Simulation summary

When La3NiFeS7 (space group P63) is calculated with HSE, the theoretical smallest direct band-gap energy Eg,dir is 2.48 eV.

We ran r²SCAN on Cs2KAsO4 (space group P21/m) and found that its theoretical smallest direct band-gap energy Eg,dir is 4.47 eV.

When Ca2PbMgBr8 (space group P2/m) is calculated with r2SCAN+rVV10, the theoretical smallest direct band-gap energy Eg,dir is 4.14 eV and the theoretical E_gap with SO coupling is 3.12 eV.

We ran HSE on Ba(PF6)2 (space group P-4m2) and found that its theoretical smallest direct band-gap energy Eg,dir is 10.10 eV and its theoretical E_gap with SO coupling is 10.10 eV.

We ran HSE on TiPO4 (space group Pnma) and found that its theoretical smallest direct band-gap energy Eg,dir is 3.15 eV.

When LaAuS2 (space group Pbcm) is calculated with HSE, the theoretical smallest direct band-gap energy Eg,dir is 2.18 eV, the theoretical E_gap with SO coupling is 2.05 eV and the theoretical spin-orbit-corrected direct band-gap energy is 2.13 eV.

We ran HSE on NbTeI3 (space group P2/c) and found that its theoretical smallest direct band-gap energy Eg,dir is 1.27 eV, its theoretical E_gap with SO coupling is 1.19 eV and its theoretical spin-orbit-corrected direct band-gap energy is 1.24 eV.

When ZnTeO4 (space group Pbcn) is calculated with HSE, the theoretical smallest direct band-gap energy Eg,dir is 2.43 eV, the theoretical E_gap with SO coupling is 2.44 eV and the theoretical spin-orbit-corrected direct band-gap energy is 2.44 eV.